Relaxed structures from a DFT study of atomic N adsorbed on Mo(110) precovered with 2.3 acac per nm²

They can include metastable forms and reference structures, such as a clean host or a free molecule. Learned potentials proposed many of the starting structures, and made any amorphous part.

A slab (C20H28Mo100NO8), relaxed in rev-vdW-DF2 with the first 50 atoms held:
157
Lattice="13.6343 0 0 -4.5448 12.8545 0 0 0 25" pbc="T T F"
Mo 0 0 6
Mo 2.727 0 6
Mo 5.454 0 6
Mo 8.181 0 6
Mo 10.907 0 6
Mo -0.909 2.571 6
Mo 1.818 2.571 6
Mo 4.545 2.571 6
Mo 7.272 2.571 6
Mo 9.998 2.571 6
Mo -1.818 5.142 6
Mo 0.909 5.142 6
Mo 3.636 5.142 6
Mo 6.363 5.142 6
Mo 9.089 5.142 6
Mo -2.727 7.713 6
Mo 0 7.713 6
Mo 2.727 7.713 6
Mo 5.454 7.713 6
Mo 8.181 7.713 6
Mo -3.636 10.284 6
Mo -0.909 10.284 6
Mo 1.818 10.284 6
Mo 4.545 10.284 6
Mo 7.272 10.284 6
Mo 0.909 1.286 8.226
Mo 3.636 1.286 8.226
Mo 6.363 1.286 8.226
Mo 9.089 1.286 8.226
Mo 11.816 1.286 8.226
Mo 0 3.856 8.226
Mo 2.727 3.856 8.226
Mo 5.454 3.856 8.226
Mo 8.181 3.856 8.226
Mo 10.907 3.856 8.226
Mo -0.909 6.427 8.226
Mo 1.818 6.427 8.226
Mo 4.545 6.427 8.226
Mo 7.272 6.427 8.226
Mo 9.999 6.427 8.226
Mo -1.818 8.998 8.226
Mo 0.909 8.998 8.226
Mo 3.636 8.998 8.226
Mo 6.363 8.998 8.226
Mo 9.089 8.998 8.226
Mo -2.727 11.569 8.226
Mo 0 11.569 8.226
Mo 2.727 11.569 8.226
Mo 5.454 11.569 8.226
Mo 8.181 11.569 8.226
Mo 1.829 2.601 10.434
Mo 7.283 2.582 10.411
Mo 0.905 5.145 10.416
Mo 6.37 5.119 10.41
Mo 11.813 5.124 10.449
Mo -2.695 7.74 10.421
Mo 1.844 10.306 10.431
Mo 4.58 10.266 10.421
Mo 7.273 10.281 10.446
Mo 0.005 0 10.476
Mo 5.424 0.011 10.484
Mo 4.54 2.547 10.486
Mo -0.903 2.562 10.464
Mo 10.013 2.562 10.468
Mo 3.641 5.148 10.466
Mo 9.07 5.144 10.478
Mo 0.004 7.714 10.478
Mo 2.71 7.729 10.469
Mo 5.455 7.717 10.472
Mo 8.175 7.705 10.486
Mo -3.602 10.283 10.461
Mo -0.881 10.292 10.466
Mo -1.828 12.843 10.469
Mo 3.634 12.849 10.454
Mo 6.368 12.831 10.452
Mo 4.558 6.386 12.542
Mo 2.745 11.525 12.513
Mo 8.98 1.34 12.612
Mo 0.001 3.811 12.63
Mo 2.672 3.819 12.622
Mo 5.435 3.809 12.623
Mo 10.903 3.855 12.585
Mo 1.744 6.338 12.648
Mo -0.904 6.403 12.603
Mo 10.035 6.411 12.615
Mo 9.049 8.878 12.618
Mo 3.628 8.988 12.64
Mo 8.232 11.533 12.599
Mo 0.915 1.245 12.651
Mo 3.579 1.31 12.679
Mo 6.456 1.318 12.68
Mo 8.237 3.895 12.653
Mo 7.113 6.339 12.681
Mo -1.812 8.977 12.651
Mo 6.378 8.957 12.709
Mo 0.94 9.078 12.707
Mo -2.733 11.45 12.681
Mo 0.031 11.632 12.668
Mo 5.496 11.553 12.655
Mo 11.756 1.147 12.758
N 10.25 0.299 13.773
O 3.269 7.312 14.027
O 12.211 2.936 14.081
O 4.635 0.312 14.223
O 3.344 2.761 14.317
O 7.981 5.294 14.316
O -1.345 7.718 14.318
O -4.034 11.584 14.344
O 6.706 7.712 14.357
C -0.231 0.98 14.522
C -0.124 2.458 14.537
C 1.032 7.748 14.466
C 2.384 8.342 14.538
C 0.905 0.054 14.637
C 9.171 5.976 14.629
C 9.146 7.456 14.594
C 7.942 8.34 14.609
C -0.217 8.497 14.636
C 5.761 0.987 14.73
C 4.584 3.352 14.661
H 0.984 6.64 14.719
C 5.715 2.437 14.775
H 12.428 0.575 14.885
H 9.974 7.874 15.179
H 6.566 2.863 15.316
H 2.227 12.049 15.357
H 10.113 4.244 15.517
H 3.67 5.133 15.475
H 0.243 4.308 15.59
H 3.985 9.3 15.633
H 7.026 10.007 15.633
C 6.546 0.204 15.744
C 0.357 3.224 15.748
C 4.455 4.408 15.737
C 9.96 5.313 15.734
H -1.459 9.896 15.686
H -1.867 12.245 15.668
C 1.864 0.117 15.8
C 2.951 8.961 15.796
C 7.857 9.298 15.778
C -0.485 9.4 15.817
H 2.323 1.11 15.886
H 1.421 3.025 15.927
H 5.402 4.957 15.853
H 10.941 5.792 15.854
H 8.783 9.88 15.877
H 0.278 10.183 15.916
H 7.501 0.699 15.968
H 2.354 9.828 16.106
H -0.227 2.935 16.641
H 2.949 8.22 16.617
H 5.97 0.096 16.684
H 4.196 3.943 16.707
H 9.407 5.395 16.69
H 7.68 8.732 16.711
H -3.216 12.738 16.74
H -0.516 8.813 16.754

A slab (C20H28Mo100NO8), relaxed in rev-vdW-DF2 with the first 50 atoms held:
157
Lattice="13.6343 0 0 -4.5448 12.8545 0 0 0 25" pbc="T T F"
Mo 0 0 6
Mo 2.727 0 6
Mo 5.454 0 6
Mo 8.181 0 6
Mo 10.907 0 6
Mo -0.909 2.571 6
Mo 1.818 2.571 6
Mo 4.545 2.571 6
Mo 7.272 2.571 6
Mo 9.998 2.571 6
Mo -1.818 5.142 6
Mo 0.909 5.142 6
Mo 3.636 5.142 6
Mo 6.363 5.142 6
Mo 9.089 5.142 6
Mo -2.727 7.713 6
Mo 0 7.713 6
Mo 2.727 7.713 6
Mo 5.454 7.713 6
Mo 8.181 7.713 6
Mo -3.636 10.284 6
Mo -0.909 10.284 6
Mo 1.818 10.284 6
Mo 4.545 10.284 6
Mo 7.272 10.284 6
Mo 0.909 1.286 8.226
Mo 3.636 1.286 8.226
Mo 6.363 1.286 8.226
Mo 9.089 1.286 8.226
Mo 11.816 1.286 8.226
Mo 0 3.856 8.226
Mo 2.727 3.856 8.226
Mo 5.454 3.856 8.226
Mo 8.181 3.856 8.226
Mo 10.907 3.856 8.226
Mo -0.909 6.427 8.226
Mo 1.818 6.427 8.226
Mo 4.545 6.427 8.226
Mo 7.272 6.427 8.226
Mo 9.999 6.427 8.226
Mo -1.818 8.998 8.226
Mo 0.909 8.998 8.226
Mo 3.636 8.998 8.226
Mo 6.363 8.998 8.226
Mo 9.089 8.998 8.226
Mo -2.727 11.569 8.226
Mo 0 11.569 8.226
Mo 2.727 11.569 8.226
Mo 5.454 11.569 8.226
Mo 8.181 11.569 8.226
Mo 5.434 0.001 10.425
Mo -0.905 2.588 10.399
Mo 9.986 2.557 10.443
Mo 6.364 5.15 10.403
Mo 0.005 7.733 10.428
Mo 2.734 7.729 10.434
Mo 10.897 7.717 10.432
Mo -3.637 10.301 10.444
Mo -0.927 10.297 10.447
Mo 7.268 10.29 10.42
Mo 2.711 0.006 10.479
Mo 8.16 -0.001 10.462
Mo 13.619 0.006 10.498
Mo 1.815 2.593 10.468
Mo 4.531 2.564 10.493
Mo 7.251 2.59 10.481
Mo 3.638 5.141 10.464
Mo 11.806 5.145 10.456
Mo 0.916 5.153 10.491
Mo 9.084 5.162 10.46
Mo 5.438 7.724 10.472
Mo 8.186 7.72 10.483
Mo 1.825 10.291 10.462
Mo 4.546 10.293 10.463
Mo 6.363 12.839 10.474
Mo 3.632 1.227 12.62
Mo 9.085 1.275 12.584
Mo 8.076 3.826 12.596
Mo 10.924 3.805 12.578
Mo 1.718 6.407 12.604
Mo 7.186 6.4 12.634
Mo -0.992 6.459 12.647
Mo 4.528 6.452 12.576
Mo 9.001 8.947 12.621
Mo 0.933 8.987 12.573
Mo -1.836 9.07 12.63
Mo -2.832 11.524 12.637
Mo 2.735 11.53 12.575
Mo 8.141 11.491 12.649
Mo 6.269 1.194 12.674
Mo 0.787 1.258 12.675
Mo 11.766 1.384 12.666
Mo -0.039 3.818 12.669
Mo 2.739 3.79 12.713
Mo 5.425 3.915 12.697
Mo 10.015 6.361 12.712
Mo 3.561 8.966 12.709
Mo 6.281 9.031 12.651
Mo -0.036 11.558 12.674
Mo 5.422 11.687 12.676
N -0.51 9.984 13.75
O 7.796 2.197 14.056
O 1.401 4.897 14.094
O 8.623 7.413 14.072
O 3.191 2.5 14.342
O 10.417 5.019 14.325
O 4.022 7.699 14.343
O -4.074 11.711 14.289
O 6.844 11.945 14.293
C 5.556 2.604 14.475
C 6.895 3.223 14.538
C -0.852 5.228 14.458
C 0.456 5.903 14.533
C 6.387 7.82 14.476
C 7.72 8.439 14.547
C 11.479 5.885 14.64
C 5.116 8.536 14.637
C 0.579 0.212 14.682
C 11.572 0.436 14.685
H 5.529 1.496 14.734
C 4.287 3.311 14.67
H -0.834 4.133 14.744
H 6.361 6.719 14.73
C 12.942 0.939 14.755
H -0.623 1.856 15.349
H 9.567 0.621 15.479
H 8.468 4.287 15.582
H 1.993 7.003 15.581
H 9.289 9.476 15.615
H -2.031 12.798 15.604
C 0.948 6.69 15.726
H 3.841 9.9 15.696
C 1.534 0.386 15.84
C 10.603 0.871 15.761
C 7.45 3.91 15.765
H 3.018 4.607 15.821
H 10.158 7.071 15.85
C 8.241 9.175 15.758
C 4.842 9.455 15.803
H 5.569 10.276 15.847
H 10.659 1.956 15.926
C 4.027 4.181 15.878
H 4.74 5.014 15.941
C 11.204 6.743 15.854
H -1.792 7.636 15.871
H 0.348 7.601 15.851
H 7.665 10.095 15.914
H 6.819 4.764 16.047
H 1.688 1.451 16.06
H 7.478 3.204 16.615
H 10.836 0.355 16.712
H 0.878 6.088 16.651
H 8.164 8.541 16.661
H -3.417 12.741 16.739
H 4.106 3.58 16.802
H 11.387 6.162 16.777
H 4.876 8.893 16.755

A slab (C20H28Mo100NO8), relaxed in rev-vdW-DF2 with the first 50 atoms held:
157
Lattice="13.6343 0 0 -4.5448 12.8545 0 0 0 25" pbc="T T F"
Mo 0 0 6
Mo 2.727 0 6
Mo 5.454 0 6
Mo 8.181 0 6
Mo 10.907 0 6
Mo -0.909 2.571 6
Mo 1.818 2.571 6
Mo 4.545 2.571 6
Mo 7.272 2.571 6
Mo 9.998 2.571 6
Mo -1.818 5.142 6
Mo 0.909 5.142 6
Mo 3.636 5.142 6
Mo 6.363 5.142 6
Mo 9.089 5.142 6
Mo -2.727 7.713 6
Mo 0 7.713 6
Mo 2.727 7.713 6
Mo 5.454 7.713 6
Mo 8.181 7.713 6
Mo -3.636 10.284 6
Mo -0.909 10.284 6
Mo 1.818 10.284 6
Mo 4.545 10.284 6
Mo 7.272 10.284 6
Mo 0.909 1.286 8.226
Mo 3.636 1.286 8.226
Mo 6.363 1.286 8.226
Mo 9.089 1.286 8.226
Mo 11.816 1.286 8.226
Mo 0 3.856 8.226
Mo 2.727 3.856 8.226
Mo 5.454 3.856 8.226
Mo 8.181 3.856 8.226
Mo 10.907 3.856 8.226
Mo -0.909 6.427 8.226
Mo 1.818 6.427 8.226
Mo 4.545 6.427 8.226
Mo 7.272 6.427 8.226
Mo 9.999 6.427 8.226
Mo -1.818 8.998 8.226
Mo 0.909 8.998 8.226
Mo 3.636 8.998 8.226
Mo 6.363 8.998 8.226
Mo 9.089 8.998 8.226
Mo -2.727 11.569 8.226
Mo 0 11.569 8.226
Mo 2.727 11.569 8.226
Mo 5.454 11.569 8.226
Mo 8.181 11.569 8.226
Mo 8.212 0.035 10.424
Mo -0.886 2.591 10.425
Mo 1.843 2.576 10.422
Mo 7.301 2.572 10.443
Mo 0.9 5.125 10.415
Mo 0.011 7.718 10.421
Mo 2.727 7.705 10.428
Mo 5.444 7.728 10.446
Mo 8.189 7.724 10.444
Mo -0.899 10.255 10.417
Mo 4.543 10.303 10.398
Mo 7.26 10.28 10.442
Mo 2.723 0.004 10.467
Mo 10.917 0.007 10.484
Mo 13.617 0.013 10.47
Mo 4.543 2.568 10.453
Mo 10.035 2.577 10.455
Mo 3.64 5.136 10.509
Mo 6.339 5.146 10.511
Mo 9.069 5.128 10.465
Mo 11.779 5.152 10.491
Mo 10.894 7.692 10.497
Mo -3.634 10.28 10.476
Mo 1.8 10.293 10.498
Mo 0.902 12.847 10.483
Mo 0.055 3.854 12.527
Mo 6.358 9.004 12.549
Mo 3.594 1.239 12.648
Mo 6.321 1.207 12.62
Mo 0.902 1.29 12.643
Mo 9.089 1.292 12.643
Mo 8.165 3.732 12.628
Mo 2.731 3.859 12.65
Mo -0.824 6.444 12.643
Mo 1.749 6.444 12.599
Mo -1.828 8.94 12.648
Mo 3.682 9.033 12.603
Mo 9.01 8.957 12.647
Mo -2.726 11.518 12.553
Mo 5.428 11.542 12.618
Mo 2.755 11.574 12.614
Mo 11.854 1.383 12.701
Mo 5.5 3.791 12.651
Mo 10.954 3.937 12.66
Mo 7.227 6.406 12.651
Mo 9.891 6.413 12.706
Mo 0.96 9.047 12.688
Mo -0.166 11.485 12.704
Mo 8.13 11.508 12.667
Mo 4.493 6.531 12.833
N 2.701 7.744 13.708
O -3.991 12.482 14.045
O 4.211 4.502 14.152
O 9.57 0.037 14.309
O 4.04 0.073 14.318
O 6.932 3.983 14.297
O 10.891 5.392 14.284
O 9.73 7.898 14.305
O 0.742 10.484 14.327
C 11.945 0.066 14.469
C 5.274 0.683 14.616
C 13.298 0.652 14.552
C 10.697 0.818 14.631
C 1.933 11.165 14.648
C 1.913 12.646 14.596
C 7.146 5.34 14.652
C -1.562 6.042 14.695
C -2.653 8.448 14.676
H 7.336 11.808 14.709
C 4.543 5.664 14.846
C 5.911 6.133 14.78
C -1.559 7.492 14.777
H 7.301 0.206 15.161
H -0.548 4.242 15.321
H -0.688 7.882 15.315
H 6.044 7.037 15.384
H -3.517 10.248 15.502
H 1.257 1.623 15.647
H 4.332 2.328 15.646
H 9.034 4.916 15.621
H 2.818 9.448 15.604
H 9.461 2.248 15.651
C -0.772 5.252 15.707
H 2.578 5.862 15.678
C 0.225 1.274 15.81
C 5.172 1.633 15.788
C 10.421 1.731 15.803
C 8.106 5.471 15.814
C -2.761 9.493 15.764
C 2.691 10.524 15.786
H 6.091 2.228 15.888
H 11.197 2.5 15.912
H 0.18 5.749 15.936
H -1.797 10.006 15.898
H 3.681 10.988 15.901
C 3.627 6.005 15.977
H 8.376 6.525 15.974
H -0.381 2.133 16.123
H 3.758 7.052 16.282
H 0.231 0.531 16.628
H -1.352 5.146 16.645
H 5.006 1.062 16.721
H 10.363 1.148 16.742
H 7.635 5.077 16.734
H -3.048 9.024 16.725
H 2.127 10.658 16.729
H 3.844 5.353 16.843

A slab (C20H28Mo100O8), relaxed in rev-vdW-DF2 with the first 50 atoms held:
156
Lattice="13.6343 0 0 -4.5448 12.8545 0 0 0 25" pbc="T T F"
Mo 0 0 6
Mo 2.727 0 6
Mo 5.454 0 6
Mo 8.181 0 6
Mo 10.907 0 6
Mo -0.909 2.571 6
Mo 1.818 2.571 6
Mo 4.545 2.571 6
Mo 7.272 2.571 6
Mo 9.998 2.571 6
Mo -1.818 5.142 6
Mo 0.909 5.142 6
Mo 3.636 5.142 6
Mo 6.363 5.142 6
Mo 9.089 5.142 6
Mo -2.727 7.713 6
Mo 0 7.713 6
Mo 2.727 7.713 6
Mo 5.454 7.713 6
Mo 8.181 7.713 6
Mo -3.636 10.284 6
Mo -0.909 10.284 6
Mo 1.818 10.284 6
Mo 4.545 10.284 6
Mo 7.272 10.284 6
Mo 0.909 1.286 8.226
Mo 3.636 1.286 8.226
Mo 6.363 1.286 8.226
Mo 9.089 1.286 8.226
Mo 11.816 1.286 8.226
Mo 0 3.856 8.226
Mo 2.727 3.856 8.226
Mo 5.454 3.856 8.226
Mo 8.181 3.856 8.226
Mo 10.907 3.856 8.226
Mo -0.909 6.427 8.226
Mo 1.818 6.427 8.226
Mo 4.545 6.427 8.226
Mo 7.272 6.427 8.226
Mo 9.999 6.427 8.226
Mo -1.818 8.998 8.226
Mo 0.909 8.998 8.226
Mo 3.636 8.998 8.226
Mo 6.363 8.998 8.226
Mo 9.089 8.998 8.226
Mo -2.727 11.569 8.226
Mo 0 11.569 8.226
Mo 2.727 11.569 8.226
Mo 5.454 11.569 8.226
Mo 8.181 11.569 8.226
Mo 8.211 0.03 10.429
Mo -0.882 2.599 10.424
Mo 1.829 2.582 10.408
Mo 7.297 2.569 10.446
Mo 0.007 7.725 10.407
Mo 2.727 7.71 10.444
Mo 5.466 7.726 10.41
Mo 8.19 7.723 10.443
Mo -0.907 10.256 10.409
Mo 4.532 10.283 10.423
Mo 7.26 10.286 10.435
Mo 10.914 0.005 10.485
Mo 13.617 0.014 10.469
Mo 4.539 2.551 10.458
Mo 10.037 2.574 10.459
Mo 0.918 5.149 10.455
Mo 3.656 5.12 10.492
Mo 6.352 5.131 10.497
Mo 9.072 5.127 10.469
Mo 11.785 5.155 10.499
Mo 10.897 7.69 10.505
Mo -3.634 10.278 10.479
Mo 1.792 10.296 10.479
Mo 0.906 12.84 10.478
Mo -1.824 12.852 10.462
Mo 0.06 3.857 12.538
Mo 6.356 9.013 12.544
Mo 0.918 1.286 12.64
Mo 3.569 1.262 12.595
Mo 9.075 1.289 12.647
Mo 8.175 3.751 12.606
Mo 1.773 6.485 12.579
Mo 3.671 8.968 12.572
Mo 8.992 8.958 12.639
Mo -2.717 11.509 12.566
Mo 2.773 11.548 12.597
Mo 5.444 11.547 12.62
Mo 6.356 1.202 12.656
Mo 11.864 1.391 12.704
Mo 5.471 3.74 12.687
Mo 2.737 3.876 12.656
Mo 10.961 3.94 12.665
Mo 7.214 6.414 12.666
Mo 9.889 6.399 12.706
Mo -0.787 6.462 12.679
Mo 4.506 6.537 12.684
Mo -1.825 8.952 12.663
Mo 0.953 9.024 12.654
Mo -0.168 11.498 12.707
Mo 8.134 11.521 12.668
O -3.976 12.477 14.046
O 4.237 0.148 14.245
O 6.911 4.101 14.247
O 4.157 4.32 14.236
O 9.601 0.053 14.312
O 10.84 5.376 14.304
O 9.726 7.896 14.284
O 0.788 10.446 14.286
C 11.97 0.077 14.48
C 13.325 0.653 14.559
C 10.727 0.83 14.639
C 2.002 11.083 14.634
C 5.49 0.659 14.669
C 6.997 5.446 14.686
C 4.352 5.646 14.692
C -1.598 6.018 14.696
C -2.663 8.437 14.68
H 7.356 11.818 14.711
C 2.031 12.537 14.713
C 5.718 6.15 14.763
C -1.578 7.47 14.787
H 7.463 0.044 15.244
H -0.604 4.214 15.345
H 5.779 7.08 15.337
H -0.715 7.846 15.347
H 2.954 9.261 15.301
H 2.333 5.87 15.411
H -3.536 10.227 15.515
H 1.297 1.616 15.645
H 9.504 2.289 15.637
H 4.606 2.378 15.63
H 8.912 5.147 15.642
C 2.801 10.299 15.648
C -0.83 5.225 15.725
C 0.265 1.271 15.814
C 5.369 1.613 15.833
C 10.448 1.748 15.806
C 3.366 6.038 15.762
C -2.786 9.467 15.78
H 3.785 10.759 15.812
H 11.239 2.498 15.932
C 7.942 5.619 15.851
H -1.823 9.975 15.937
H 6.324 2.129 16.006
H 0.12 5.715 15.974
H 8.126 6.686 16.039
H 3.472 7.098 16.027
H -0.334 2.133 16.133
H 0.271 0.527 16.632
H -1.431 5.124 16.65
H 2.258 10.258 16.612
H 10.358 1.164 16.741
H 3.527 5.427 16.671
H -3.09 8.985 16.728
H 5.091 1.062 16.751
H 7.508 5.166 16.762
